Simulation summary

With r2SCAN, we obtain for the NaPd3Pb5 (0001) surface (P6/mmm, no. 191) a work function of 3.35 eV.

Calculations on the (201) surface of RaPbF6 (Cmme) with r2SCAN yield a surface energy of 0.28 J/m2.

Calculations on rutile SnO2 (P42/mnm) with HSE06 yield a calculated band gap of 2.84 eV. In the lab, it shows a band gap of 3.7 eV (n-type).

Calculations on Cu2SiC2O2F6 (P-3) with r2SCAN+U+rVV10 yield a bulk modulus of 8 GPa.